MACE-MPA-0 (machine-learned potential) run on YRu₁₂B₆ in R3̄m, No. 166 finished: polycrystalline shear modulus in the Voigt-Reuss-Hill approximation = 85.92 GPa, isotropic Young's modulus in the Voigt–Reuss–Hill (VRH) scheme = 230.6 GPa, c11 = 366.4 GPa, c12 = 211.5 GPa, c13 = 174.8 GPa, c33 = 338.2 GPa